DFT results

## BPS4 (I222)
r²SCAN results
conduction-band effective mass: 1.18 m_e

## NiAs-type manganese(II) selenide
r²SCAN results
conduction-band effective mass: 0.90 m_e

## ZnCdSi2Sb4 (#82)
r2SCAN+rVV10 results
conduction-band effective mass: 0.18 m_e

## bismuth trichloride (#155)
r2SCAN+D4 results
conduction-band effective mass: 0.67 m_e

## ZrGeTe3Se (Cmc21)
r2SCAN+rVV10 results
conduction-band effective mass: 0.54 m_e

## Cr2Se2IBr (#47)
r2SCAN+rVV10 results
conduction-band effective mass: 0.14 m_e

## Ga2BeO4 (#164)
r²SCAN results
conduction-band effective mass: 0.36 m_e

## Pb2Si5N8 (#31)
r²SCAN results
conduction-band effective mass: 0.54 m_e

## Na2CuP (Cmcm)
r2SCAN+rVV10 results
conduction-band effective mass: 0.27 m_e

## Hg3Te2Cl2 (#199)
r2SCAN+rVV10 results
conduction-band effective mass: 0.49 m_e

## tetragonal double perovskite strontium zinc tungstate
r²SCAN results
conduction-band effective mass: 2.05 m_e

## Cu2BaO2 (#141)
r²SCAN results
conduction-band effective mass: 0.38 m_e